Mo4 Nb1 in I4/m
functional: PET-OMat-S (machine-learned potential)
C44: 79.03 GPa
Poisson's ratio νH in the Hill approximation: 0.319
polycrystalline longitudinal sound velocity: 6.097 km/s
polycrystalline shear wave velocity: 3.145 km/s
Debye temperature ΘD from the average sound velocity: 413.9 K
measured: Nb0.2Mo0.8 (alloy, bcc, Im-3m): Debye temperature = 461 K (calorimetric)